{"formula": "the second transition state in the aqueous cleavage of the Si-N bond of Si(NHSiH3)(OH)2-NHSiH3 (a cluster model of silicon nitride) by HF with H3O⁺", "case": "3 further explicit waters, etchant at 1 mol/L, its parts already together, associative path; at this point: H transfer", "xc": "ωB97M-V/SMD//B3LYP-D4", "Wiberg bond order between the central Si and the leaving N": 0.61, "IAO partial charge of the central Si [e]": 1.87, "IAO atomic charge on the departing N atom [e]": -1.08}
{"formula": "baddeleyite-type hafnium dioxide", "case": "ruthenium-on-hafnium substitution, net spin 2 μB at charge +2 and 3 μB at charge +1", "xc": "HISS + one-dimensional multiphonon theory with HSE06 coupling", "remark": "a lower electronic state was found; the host also self-traps holes; such values missed their lab check badly, and real capture can be far faster", "hole capture cross-section σp at 300 K via direct multiphonon emission, defect charge q = +1 before capture [cm²]": 4.8e-20}